DFT results

CsCl-type AuZn | DFT (PBE) | DOS within ~0.4 eV of EF: 0.239 states/eV per atom
Mg2SnSiN4 in I-4, Al substituting for Sn, 1 in 4 | DFT (PBEsol) | a-axis lattice constant: 4.696 Å | c: 8.679 Å | ⟨d⟩ from the doped site to its 4 NNs: 1.904 Å | ΔV_atom/V_atom: -1.976 %
Cd₃SeTe₂ (100) surface in I4̄m2, 4.5 Å thick film | DFT (PBEsol) | ionisation energy: 5.40 eV
HfTiN₂ (110) surface in P4/mmm, 8.8 Å thick film | DFT (PBE) | surface energy per unit area: 1.40 J m⁻²
MgZnAl₄O₈ in F4̄3m, neutral O vacancy defect (next to 3 Al and 1 Mg), calculated in a cell of 28 atoms | DFT (PBE) | average nearest-neighbor outward relaxation at the defect site: -0.047 Å | maximum change in position of a host atom: 0.181 Å
α-LiSiNO (100) surface, 7.9 Å thick film | DFT (PBE) | ionisation energy: 5.99 eV
InBP₂ in R3m, Si-for-In substitution, site fraction 1/7 | DFT (PBE) | ΔE_sub: -0.60 eV
GaAl₂PAs₂ in P3m1, neutral Al-on-As antisite (next to 1 Al and 3 Ga), 24-atom host supercell, chemical potentials taken from the elemental phases | r2SCAN+D3(BJ) (remark: doubtful: it includes the strain energy of another functional's geometry) | formation enthalpy: 3.01 eV